DFT results

When Ti<sub>2</sub>O<sub>7</sub>C<sub>2</sub> in C2/m is calculated with r2SCAN+D4 (remark: without LO-TO splitting), the highest zone-center phonon frequency is 1710 cm⁻¹.

We ran r2SCAN+rVV10 on LaO<sub>3</sub>Cl in Pcca (remark: without LO-TO splitting) and found that its highest zone-center phonon frequency is 847 cm⁻¹.

When ThSi<sub>4</sub>O<sub>10</sub> in P4/ncc is calculated with DFT (r2SCAN) (remark: without LO-TO splitting), the highest zone-center phonon frequency is 1299 cm⁻¹.

When KCaBr<sub>3</sub> (potassium calcium bromide) in Cmcm is calculated with r2SCAN+rVV10 (remark: without LO-TO splitting), the highest zone-center phonon frequency is 228 cm⁻¹.

When HgRb<sub>6</sub>Se<sub>4</sub> in P6<sub>3</sub>mc is calculated with r2SCAN+rVV10 (remark: without LO-TO splitting), the highest zone-center phonon frequency is 153 cm⁻¹.

When Al2VO4(PO4) in P-4 is calculated with DFT (r2SCAN) (remark: without LO-TO splitting), the highest zone-center phonon frequency is 1168 cm⁻¹.

We ran DFT (r2SCAN) on RbNa<sub>2</sub>O<sub>2</sub>H in I4mm (remark: without LO-TO splitting) and found that its highest zone-center phonon frequency is 3107 cm⁻¹.

When GeC4 in I41/a is calculated with DFT (r2SCAN) (remark: without LO-TO splitting), the highest zone-center phonon frequency is 1103 cm⁻¹.